At the rev-vdW-DF2 level, the band of the umbrella of SiH3 bonded to Si (one mode per cell) at the reacting site after the step Si2H6(g) → Si2H5* + H* (at two bonded surface atoms (bare Ge and bare Ge)) on Si(110) surface with all other sites capped by H (in-plane cell area of 1.3 nm²) (remark: the product may have lower forms) shows a harmonic frequency of 837 cm-1.
At the r²SCAN+rVV10 level, the band of the symmetric C-H stretch of CH3 bonded to O (3 modes per cell) at the reacting site after the step O-H* + Hf(OMe)4 → O-Hf(OMe)3* + MeOH on α-cristobalite SiO2(101) with 4.9 single silanols per nm² (1.6 nm² cell) (remark: such values missed their lab check in r2SCAN+rVV10; the product may have lower forms) shows a harmonic vibrational frequency (intensity-weighted average) of 2983 cm-1, a 0→1 transition wavenumber (Morse oscillator estimate) of 2850 cm-1 and a harmonic wavenumber with deuterium substituted for hydrogen of 2135 cm-1.
According to rev-vdW-DF2, the band of the scissor of NH2 bonded to Hf and Si (3 modes per cell) at the reacting site before the step N-HfCl3* + NH3 → N-HfCl2(NH2)* + HCl (earlier: HfCl4 binds at N-H and loses Cl as HCl) on β-Si3N4(0001) with 6.0 NH2/nm² and 6.0 NH/nm² (in-plane cell area of 1.5 nm²) (remark: such values missed their lab check in r2SCAN+rVV10) has a harmonic vibrational frequency (intensity-weighted average) of 1520 cm-1.
At the r2SCAN level, Si_Hf in baddeleyite-type HfO2 (charge -1, C1 symmetry, local vibrational mode: the highest of 2, mainly a stretch of O-Si) (remark: its lab check passed, but had no case like this) shows a harmonic vibrational frequency of 872 cm-1, a harmonic frequency with the defect's ²⁸Si replaced by ³⁰Si of 868 cm-1 and a harmonic vibrational frequency with ¹⁸O substituted for ¹⁶O at an O site 1.67 Å from the defect Si atom of 839 cm-1.
At the r²SCAN+rVV10 level, a gain peak (mostly the antisymmetric deformation of CH3 bonded to Si; the lower in wavenumber of 2 such) in the infrared difference spectrum (after less before, reacting groups only, field normal to the surface, 20 cm-1 line width) of the step O-H* + SiMe3Cl → O-SiMe3* + HCl on hydroxyl-covered (0001) face of alpha-Al2O3 with 15.3 bridged OH groups/nm² (in-plane cell area of 1.4 nm²) (remark: such values missed their lab check in r2SCAN+rVV10; the product may have lower forms) shows a harmonic frequency of 1436 cm-1.
According to rev-vdW-DF2, the band of the Si-H stretch of SiH bonded to three C (one mode per cell) at the reacting site before the step SiH2(g) + H* → SiH3* (at a surface Si atom at a step's edge; with very narrow terraces) on bilayer-stepped 4H-SiC(000-1) surface covered with adsorbed hydrogen (in-plane cell area of 2.6 nm²) has a harmonic frequency of 2065 cm-1.